Formula & Case & Theory & Remark & Result \\
\hline
Ge(100)-2×1 surface saturated with H–Ge–Ge–OH dimers, all oriented the same way within a row & surface Ge atom (bonded to H and 2 Ge, and to F of the adsorbate; 1.5 Å below the adsorbate-free surface's top heavy atom) beside reacted XeF2 (split into Xe (with no bond to the surface) and 2 × F (on Ge)), coverage 0.78 × 10¹⁴ cm⁻² & r²SCAN ΔSCF on r²SCAN+rVV10 geometries & its lab check passed, but had no case like this; a 3p hole stands in for the 3d one; other products may be lower & BE(Ge 3d5/2) relative to E_vac of the surface prior to adsorption (single-line experimental calibration) 34.73 eV; Ge 3d5/2 binding energy shift relative to the substrate peak 0.89 eV; initial-state component of the Ge 3d5/2 binding energy shift with respect to the substrate line 0.37 eV; relaxation contribution to the Ge 3d5/2 chemical shift with respect to the substrate peak 0.52 eV \\
bare monoclinic HfO2(001) & Ge atom (bonded to 4 H) of intact adsorbed GeH4, coverage 0.95 per nm² & HSE06 ΔSCF on r²SCAN+rVV10 geometries & its lab check passed, but had no case like this; the surface is metastable, as it has a lower form; a 3p hole stands in for the 3d one; at best metastable, as a reacted form is lower & BE(Ge 3d5/2) relative to E_vac of the surface prior to adsorption (single-line experimental calibration) 36.75 eV \\